We ran DFT (PBE) on a 2D sheet of ReMoS4 and found that its hole effective mass mh* harmonically averaged over directions is 1.089 m_0.
When Lu2Sc2InGa2N7 (Imm2) is calculated with DFT (PBE), the hole effective mass mh* harmonically averaged over directions is 0.422 m_0.
We ran DFT (PBE) on LiCuS (P63/mmc) ((0001) biaxial strain, ε∥ = +3%, ε⊥ = 0) and found that its hole effective mass mh* harmonically averaged over directions is 0.243 m_0, its E(ε) − E(0) is 18.81 meV atom⁻¹ and its direction-averaged in-plane stress σip (positive for tension) is 6.102 GPa.
We ran DFT (PBE) on CsCu2I3 (Cmcm) ((010) biaxial strain, ε∥ = +2.25%, ε⊥ = 0) and found that its hole effective mass mh* harmonically averaged over directions is 1.605 m_0.